We ran r²SCAN+rVV10 on Bi8Cs2Se13 (P21/m, monoclinic) and found that its average QTAIM charge of Cs is 0.80 e, its average QTAIM charge of Bi is 1.11 e and its average QTAIM charge of Se is -0.81 e. When beta-antimony telluride is calculated with r²SCAN+rVV10, the C46 is 0.1 GPa. When yttrium oxyborate (Y3BO6) (Cmc21, orthorhombic) is calculated with DFT (r2SCAN), the electron mass parallel to the a-axis is 1.5 mₑ, the c-axis electron effective mass is 2.5 mₑ and the electron effective mass along b is 10 mₑ. When Ag4Zn2F9 (C2/c) is calculated with DFT (r2SCAN), the ΔHf is -1.72 eV per atom. When AlSiO4H (P21/c, monoclinic) is calculated with r²SCAN + spin-orbit coupling, the VB spin splitting is 0.00 meV, the spin-splitting parameter α of the valence band is 0.00 eV Å, the conduction-band spin splitting Δc is 0.00 meV and the k-linear conduction-band spin-splitting coefficient is 0.00 eV Å. When Pt2NiMo (Pmmn, orthorhombic) is calculated with DFT (r2SCAN), the 4d-projected local density of states at the Fermi level per eV per molybdenum atom is 1.50, the 3d-projected local density of states at the Fermi level per eV per nickel atom is 0.73 and the 5d-projected local density of states at the Fermi level per eV per platinum atom is 0.49. We ran DFT (r2SCAN) on Ga5CuPd (C2/c, monoclinic) and found that its per-atom electron population of the occupied Ga(4p) states is 2.0 and its occupied Ga 4p band centre relative to EF is -3.95 eV. We ran DFT (r2SCAN) on PuLiKO3 (P21/m, monoclinic) and found that its magnetization M is 0.67 μB per atom. We ran DFT (r2SCAN) on Mg4In3Sn (Pmma) and found that its ε1 at 633 nm is -27 and its ε2 at 633 nm is 21. We ran r²SCAN+rVV10 on La3AsTe6 (Cmc21, orthorhombic) and found that its hull distance is 156 meV/atom, its cohesive energy (E_coh) is 4.40 eV per atom, its mass per unit volume is 5.78 g cm⁻³ and its formation energy per atom including spin-orbit coupling is -1.316 eV per atom. We ran DFT (r2SCAN) on HfZnGa (P-6m2) and found that its per-atom electron population of the occupied Ga(4p) states is 2.8 and its occupied Ga 4p band centre relative to EF is -3.52 eV. We ran DFT (r2SCAN) on LaTaO4 (P21/c) and found that its per-atom electron population of the occupied La(5d) states is 1.0, its occupied La 5d band centre relative to the VBM is -2.57 eV, its per-atom electron population of the occupied La(4f) states is 0.2, its occupied La 4f band centre relative to the VBM is -1.34 eV, its per-atom electron population of the occupied Ta(5d) states is 2.3 and its occupied Ta 5d band centre relative to the VBM is -3.41 eV. We ran r²SCAN+rVV10 on PtAg6Cl12 (R-3, rhombohedral) and found that its nearest-neighbour Pt–Cl distance is 2.33 Å and its nearest-neighbour Ag–Cl distance is 2.49 Å. We ran r²SCAN+rVV10 on Bi4Pt3Te2 (P31m, trigonal) and found that its cell volume per atom is 26.3 Å³ per atom. When KRbGeSeS2 (C2/m, monoclinic) is calculated with r²SCAN+rVV10, the hull distance is 0.0 meV/atom, the cohesive energy (E_coh) is 3.54 eV per atom and the mass per unit volume is 3.18 g cm⁻³. When Sn3GaNa3S8 (R-3m, rhombohedral) is calculated with hybrid DFT (HSE06), the theoretical E_gap with SO coupling is 0.00 eV. We ran DFT (r2SCAN) on GaRuSc (P-62m, hexagonal) and found that its plasma energy is 2.97 eV, its root-mean-square Fermi velocity is 2.93 ×10⁵ m/s, its product of electrical resistivity ρ and carrier mean free path λ is 18.1 ×10⁻¹⁶ Ω m², its minimum unscreened plasma frequency is 2.91 eV, its highest plasma frequency ωp in any direction is 3.09 eV and its electrical resistivity times electron mean free path (ρ·λ) for transport along the best axis is 14.8 ×10⁻¹⁶ Ω m². We ran DFT (r2SCAN) on Tl3Fr2Sb (C2/c, monoclinic) and found that its principal EFG component Vzz at the Fr site is 9.03 ×10²¹ V/m², its ηQ(Fr) is 0.96, its principal EFG component Vzz at the Sb site is -16.4 ×10²¹ V/m², its ηQ(Sb) is 0.77, its magnitude of the Sb quadrupole coupling constant is 215 MHz and its max. NQR freq. (Sb) is 59.2 MHz. When Sr4CaTa3O12 (Im-3m) is calculated with DFT (r2SCAN), the 4d-projected local density of states at the Fermi level per eV per strontium atom is 0.068, the 3d-projected local density of states at the Fermi level per eV per calcium atom is 0.18, the 5d-projected local density of states at the Fermi level per eV per tantalum atom is 1.26 and the 2p-projected local density of states at the Fermi level per eV per oxygen atom is 0.058. When CdNaCl3 (R-3, rhombohedral) is calculated with r²SCAN+rVV10, the nearest-neighbour Cd–Cl distance is 2.60 Å and the nearest-neighbour Na–Cl distance is 2.72 Å. When Li2SeO3 (P-1, triclinic) is calculated with r²SCAN+rVV10, the C45 is 0.8 GPa, the C46 is 2.4 GPa and the C56 is 3.9 GPa. When BiAu5Cu (P4/mmm, tetragonal) is calculated with DFT (r2SCAN), the interband ε2 at 0.5 eV is 102, the interband ε2 at 0.75 eV is 62, the interband ε2 at 1 eV is 39, the interband ε2 at 1.25 eV is 27, the interband ε2 at 1.5 eV is 18 and the interband ε2 at 2 eV is 14. We ran DFT (r2SCAN) on Cr3MoV4 (Pmmm, orthorhombic) and found that its interband ε2 at 3 eV is 29 and its interband ε2 at 5 eV is 10. When Au2CaBr8 (I422, tetragonal) is calculated with r²SCAN+rVV10, the principal EFG component Vzz at the Ca site is 0.96 ×10²¹ V/m², the ηQ(Ca) is 0.00, the magnitude of the Ca quadrupole coupling constant is 0.944 MHz, the max. NQR freq. (Ca) is 0.202 MHz, the principal EFG component Vzz at the Br site is 58.7 ×10²¹ V/m² and the ηQ(Br) is 0.24. When AlCuHf (Imm2, orthorhombic) is calculated with DFT (r2SCAN), the cell volume per atom is 16.3 Å³ per atom. We ran r²SCAN+rVV10 on Ga2HgPo4 (I-4, tetragonal) and found that its mean atoms-in-molecules (AIM) basin volume for Hg is 31.1 Å3, its mean atoms-in-molecules (AIM) basin volume for Ga is 21.0 Å3 and its mean atoms-in-molecules (AIM) basin volume for Po is 42.2 Å3. We ran DFT (r2SCAN) on Ga3IrSr4 (Pmm2, orthorhombic) and found that its 4d-projected local density of states at the Fermi level per eV per strontium atom is 0.43, its 5d-projected local density of states at the Fermi level per eV per iridium atom is 0.40, its 4s-projected local density of states at the Fermi level per eV per gallium atom is 0.023 and its 4p-projected local density of states at the Fermi level per eV per gallium atom is 0.71. When HoO(NO3) (Pcca) is calculated with hybrid DFT (HSE06) (remark: 4f levels left out), the theoretical min. direct gap is 4.54 eV. When Ca2CrO4Cl (Pbcm) is calculated with r²SCAN+U, the μ0M is 0.096 T. We ran r²SCAN+rVV10 shifted to the HSE06 gap on C9H13N3O3 (P-1) and found that its refractive index at 589 nm for light polarized at 51° to a is 1.55, its n (λ = 589 nm, E at 37° to c) is 1.78 and its refractive index at 589 nm for light polarized at 42° to a is 1.85. We ran DFT (r2SCAN) on BaNi2Si2 (Cmcm) and found that its resistivity × MFP, worst axis is 27.0 ×10⁻¹⁶ Ω m². When Ir2VTaGe2 (Pm, monoclinic) is calculated with DFT (r2SCAN), the nearest-neighbour Ir–Ge distance is 2.50 Å, the nearest-neighbour V–Ir distance is 2.50 Å and the nearest-neighbour Ta–Ir distance is 2.56 Å.